crystal  space group  method  heat of formation [eV atom⁻¹]
PrCoGe2  No. 63  r²SCAN  -0.63